Q: What does BEEF-vdW give for a Pb-for-Ba substitution in ordered Ba0.25Sr0.75O (Cmmm, No. 65) (site fraction 1/4)?
A: The substitution energy is 2.83 eV.

Task: estimate the r2SCAN+rVV10 result for Li at a substitutional site in α-iron (site fraction 1/32).
Answer: substitution energy 1.10 eV